*NHN → *N$_2$ + *H over Rh(211) | harmonic transition-state theory on RPBE//rev-vdW-DF2 (remark: the barrier may be far too high, as the path may not begin at the reactant's lowest pose) | lg(k$_{fwd}$/s⁻¹) at 200 °C: 9.2 | lg(k$_{fwd}$/s⁻¹) at 300 °C: 10.1 | lg(k$_{fwd}$/s⁻¹) at 400 °C: 10.8 | log10(k$_{rev}$/s⁻¹) at 300 °C, per site at unit coverages: -3.1
reaction Mo(C6H6)* + O* → Mo* + cyclo[CH(O)CHCHCHCHCH]* on Mo(110) | harmonic transition-state theory on RPBE//rev-vdW-DF2 (remark: only an estimate, as no saddle converged) | log₁₀(k$_1$/s⁻¹), forward step, per site with θ = 1 for each adsorbed reactant, T = 200 °C: -9.5 | log₁₀(k$_1$/s⁻¹), forward step, per site with θ = 1 for each adsorbed reactant, T = 300 °C: -5.6 | log₁₀(k$_1$/s⁻¹), forward step, per site with θ = 1 for each adsorbed reactant, T = 400 °C: -2.9 | log10(k$_{rev}$/s⁻¹) at 300 °C, per site at unit coverages: 11.0
reaction Mo((CH3)3CN)(N(CH3)2)* → Mo(N(CH3)2)* + (CH3)3CN* on Si-terminated Mo3Si(110) | harmonic transition-state theory on optB88-vdW//rev-vdW-DF2 (remark: the same calculation in rev-vdW-DF2 missed its lab check on barriers; the barrier may be too low, as DFT didn't follow the whole path) | lg(k$_{fwd}$/s⁻¹) at 200 °C: 2.7 | lg(k$_{fwd}$/s⁻¹) at 300 °C: 4.6 | lg(k$_{fwd}$/s⁻¹) at 400 °C: 5.9 | log10(k$_{rev}$/s⁻¹) at 300 °C, per site at unit coverages: 7.5
cyclo[C(CC)CCHCHCHCH]* → cyclo[C(CC)CCCHCHCH]* + H* on Ru(10-15) | harmonic transition-state theory on r²SCAN+rVV10//rev-vdW-DF2 (remark: the same calculation in rev-vdW-DF2 missed its lab check on barriers) | lg(k$_{fwd}$/s⁻¹) at 200 °C: 7.5 | lg(k$_{fwd}$/s⁻¹) at 300 °C: 8.5 | lg(k$_{fwd}$/s⁻¹) at 400 °C: 9.2 | log10(k$_{rev}$/s⁻¹) at 300 °C, per site at unit coverages: 7.2
the reaction Ir(chd)* → Ir(cyclo[CH2CHCHCHCHCH])* + H* on Ir(211), chd: 1,3-cyclohexadiene | harmonic transition-state theory on r²SCAN+rVV10//rev-vdW-DF2 (remark: the same calculation in rev-vdW-DF2 missed its lab check on barriers; the barrier may be far too high, as the path may not begin at the reactant's lowest pose) | lg(k$_{fwd}$/s⁻¹) at 200 °C: 6.8 | lg(k$_{fwd}$/s⁻¹) at 300 °C: 7.9 | lg(k$_{fwd}$/s⁻¹) at 400 °C: 8.7 | log10(k$_{rev}$/s⁻¹) at 300 °C, per site at unit coverages: 0.9
the reaction cyclo[CH2CH2CH2CH2CH]* → cyclo[CH2CH2CH2CHCH]* + H* on Si-terminated tetragonal MoSi2(112) | harmonic transition-state theory on rev-vdW-DF2 (remark: this method missed its lab check on barriers; the barrier may be too low, as DFT didn't follow the whole path) | lg(k$_{fwd}$/s⁻¹) at 200 °C: -2.7 | lg(k$_{fwd}$/s⁻¹) at 300 °C: 0.0 | lg(k$_{fwd}$/s⁻¹) at 400 °C: 2.0 | log10(k$_{rev}$/s⁻¹) at 300 °C, per site at unit coverages: 1.4
reaction Ti(N(CH3)2)* → Ti* + N(CH3)2* on Si-terminated C54-TiSi2(111) | harmonic transition-state theory on rev-vdW-DF2 (remark: this method missed its lab check on barriers; the saddle has no imaginary mode on a rigid slab; the surface itself rearranges) | lg(k$_{fwd}$/s⁻¹) at 200 °C: -1.6 | lg(k$_{fwd}$/s⁻¹) at 300 °C: 0.6 | lg(k$_{fwd}$/s⁻¹) at 400 °C: 2.2 | log10(k$_{rev}$/s⁻¹) at 300 °C, per site at unit coverages: 6.6
the reaction Ta(NH3)I2* → Ta(NH2)I2* + H* on N-terminated ε-TaN(10-11) | harmonic transition-state theory on r²SCAN+rVV10//rev-vdW-DF2 (remark: the same calculation in rev-vdW-DF2 missed its lab check on barriers; the barrier may be too low, as DFT didn't follow the whole path; the barrier may be far too high, as the path may not begin at the reactant's lowest pose) | lg(k$_{fwd}$/s⁻¹) at 200 °C: 0.0 | lg(k$_{fwd}$/s⁻¹) at 300 °C: 2.1 | lg(k$_{fwd}$/s⁻¹) at 400 °C: 3.6 | log10(k$_{rev}$/s⁻¹) at 300 °C, per site at unit coverages: -7.3